Computed values

Compound & Symmetry & Case & Method & Result \\
\hline
AuBaSn3 & I4mm, No. 107 & - & vdW-DF3-opt2 & density of states within about 0.4 eV of the Fermi level 0.322 states/eV per atom \\
GaPt3 & Fmmm, No. 69 & - & SCAN+rVV10 & density of states within about 0.4 eV of the Fermi level 0.843 states/eV per atom \\
AgAuTeY2 & Amm2, No. 38 & - & hybrid DFT (HSE06) & density of states within about 0.4 eV of the Fermi level 0.688 states/eV per atom; energy of mixing from Y2Ag2Te and Y2Au2Te in the P-6m2 structure -1.917 meV/atom \\
Rh9Ta2Zr & P-3m1, No. 164 & +2% uniaxial deformation along [11-20] & DFT (PBEsol) & density of states within about 0.4 eV of the Fermi level 0.701 states/eV per atom; energy relative to the unstrained cell 7.092 meV/atom; uniaxial stress, positive in tension 7.551 GPa \\
BaHfP2 & C2/m, No. 12 & - & r²SCAN+D3(BJ)+SOC & density of states within about 0.4 eV of the Fermi level 0.156 states/eV per atom \\
ordered BaSr0.5Ca3.5Mg & I4mm, No. 107 & - & r²SCAN+SOC & density of states within about 0.4 eV of the Fermi level 1.111 states/eV per atom \\
Ba4Pt4ZnCd3 & Imm2 & - & BEEF-vdW & density of states within about 0.4 eV of the Fermi level 0.443 states/eV per atom; energy of mixing from BaPtZn and BaPtCd in the P63/mmc structure 3.842 meV/atom \\
Hf2PdSb3 & P-4m2, No. 115 & - & r²SCAN+SOC & density of states within about 0.4 eV of the Fermi level 0.480 states/eV per atom \\
NiW3B4 & Cm & - & r²SCAN+rVV10 & density of states within about 0.4 eV of the Fermi level 0.348 states/eV per atom \\
ordered Zr0.5Ti0.5V5 & C2/m, No. 12 & - & WC & density of states within about 0.4 eV of the Fermi level 1.642 states/eV per atom \\
BaNiSb2V & I-4m2, No. 119 & - & r²SCAN+rVV10 & density of states within about 0.4 eV of the Fermi level 0.572 states/eV per atom; spin polarisation near the Fermi level 23.35 %; largest spin moment on one atom 2.018 μB \\
Sr4Ag3AuBi4 & Cm & - & DFT (PBEsol) & density of states within about 0.4 eV of the Fermi level 0.088 states/eV per atom; energy of mixing from SrAuBi and SrAgBi in the P63mc structure 0.338 meV/atom \\